DFT results

the study of adsorption in HSE06+D4 (starting from r2SCAN's structures) run on rock-salt HfN (110) finished: adsorption energy E_ads of CO calculated using HSE06 with the D4 dispersion correction = -1.798 eV
the study of adsorption in HSE06+D4 (starting from r2SCAN's structures) run on Au2GaMg (10-12) (P63/mmc, #194) finished: adsorption energy E_ads of CO calculated using HSE06 with the D4 dispersion correction = -0.58 eV
the study of adsorption in HSE06+D4 (starting from r2SCAN+rVV10's structures) run on CdCsLaTe3 (010) (Cmcm, #63) finished: adsorption energy E_ads of CO calculated using HSE06 with the D4 dispersion correction = -0.27 eV
the study of adsorption in HSE06+D4 (starting from r2SCAN's structures) run on B10Rh14Sr5 (010) (Fmmm, #69) finished: adsorption energy E_ads of CO calculated using HSE06 with the D4 dispersion correction = -3.059 eV